First-principles data

Cu2Sb2Se5 (No. 12), nanosheet, 2 layers thick by vdW-DF2 => cleaving energy 0.27 J m-2
Cr8Ru (I4/mmm), (110) surface, 18.1 Å film by optB86b-vdW (remark: doubtful: it includes the strain energy of another functional's geometry) => specific surface energy 3.75 J m-2
NbCo2Cu (No. 225), Au on the Cu site, 1 out of 8 by HLE17 => DOS within ~0.4 eV of EF 0.615 states/eV per atom
HgP2 (No. 164) by TASK => DOS within ~0.4 eV of EF 0.005 states/eV per atom
Ir7Rh3(010) surface (No. 12), film 3.8 angstroms in thickness by r2SCAN => specific surface energy 3.00 J m-2
SrNi2Mg3 (No. 191) by AM05 => DOS within ~0.4 eV of EF 0.552 states/eV per atom
CoCuSn6(10-10) surface (No. 148), film 3.5 angstroms in thickness by HSE06 => calculated band gap 0.00 eV
La3PtTe2(100) surface (No. 139), film 6.7 angstroms in thickness by r2SCAN => DOS within ~0.2 eV of EF 0.782 states/eV per atom
ZrSe (No. 194) by PBEsol => average volume per atom 19.3 Å³/atom
gadolinium niobate (GdNbO4) (No. 88), (101) face, film 14.2 angstroms in thickness by PBEsol => specific surface energy 1.06 J m-2
PbTe2 (Pa-3), (001) surface, 3.8 Å film by HSE06 (remark: doubtful: it includes the strain energy of another functional's geometry) => specific surface energy 0.28 J m-2
pyrite-type lead dioxide(110) surface, film 7.6 angstroms in thickness by WC (remark: doubtful: it includes the strain energy of another functional's geometry) => specific surface energy 0.94 J m-2
Pd3AuTe8 (No. 12), neutral antisite Te on the Pd sublattice (site 1 of 2), pure-element reservoirs, 36-atom supercell by PBEsol => ΔEf 1.55 eV
MnZn2N3(110) surface (No. 36), film 9.4 angstroms in thickness by HSE06 (remark: not the ground state; doubtful: it includes the strain energy of another functional's geometry) => specific surface energy 1.42 J m-2
VMo3N4 (No. 187) by PET-OMAD-S (machine-learned potential) => bulk modulus B0 327 GPa
HfTi3Cu2 (P4mm) by MACE-MPA-0 (machine-learned potential) => stiffness matrix element C44 83.30 GPa, ν (Hill average) 0.317, speed of sound (longitudinal, polycrystalline) 5.046 km/s, transverse acoustic velocity vT in polycrystalline form 2.613 km/s, Debye characteristic temperature from elastic data 344.3 K
Sc2Mo2BC2 (P1) by PET-OMAD-S (machine-learned potential) => transverse acoustic velocity vT in polycrystalline form 4.165 km/s, Debye characteristic temperature from elastic data 583.5 K
ScCu4Al (No. 216) by r2SCAN => DOS within ~0.4 eV of EF 0.249 states/eV per atom
Rb2MnHgCl6 (No. 148) by MACE-MPA-0 (machine-learned potential) (remark: not the ground state) => lowest q = 0 optical phonon frequency ν_opt (minus sign if imaginary) 12.52 cm⁻¹
Y4Ir2Pd(10-11) surface (No. 166), film 4.1 angstroms in thickness by r²SCAN+D3(BJ)-ATM => specific surface energy 1.37 J m-2
Ti3MoAl2 (No. 164), neutral antisite Ti on the Mo sublattice, 54 atoms per supercell by rev-vdW-DF2 => DOS within ~0.4 eV of EF 0.683 states/eV per atom
Ta8Ir(110) surface (No. 139), film 20.5 angstroms in thickness by HSE06 => calculated band gap 0.00 eV
Cu2Fe2Co2SnGe3 (No. 25) by AM05 => net spin moment 0.13 μ_B/atom
TiSnSe2Te2 (P2/m), sheet, 1 layer by LDA => calculated band gap 0.00 eV
MgZnS2 (Pnma), (010) surface, 9.1 Å film by HISS => IP 6.89 eV
IrCu8(100) surface (No. 139), film 7.6 angstroms in thickness by optB86b-vdW => calculated band gap 0.00 eV
PtS (P42/m), Ir substituting for Pt (site 1 of 3), 1 in 16 by LDA (remark: doubtful: it includes the strain energy of another functional's geometry) => substitutional energy 1.58 eV
Be2Hf (No. 191), Sc on the Hf site, 1 out of 12 by HSE06 => DOS within ~0.4 eV of EF 0.421 states/eV per atom
Ni3CdO7 (No. 148) by r2SCAN => average volume per atom 11.3 Å³/atom
ScBiS3 (P21/m), (100) surface, 18.3 Å film by HSE06 => calculated band gap 1.31 eV
lanthanum lutetium oxide (LaLuO3) (No. 194) by PBEsol => lowest q = 0 optical phonon frequency ν_opt (minus sign if imaginary) 57.82 cm⁻¹, relative permittivity εr (electronic contribution, averaged over directions) 4.284, zero-frequency electronic refractive index (directional average) 2.070, optical anisotropy Δn (ne − no) -0.036
wurtzite zinc sulfide, B on the Zn site, 1 out of 18 by r2SCAN => calculated widest gap in the density of states around EF 2.659 eV, calculated electronic gap between occupied and empty levels 0.000 eV; vs measured: undoped ZnS (2H, P63mc): band gap 3.91 eV (2 K, gap at Gamma)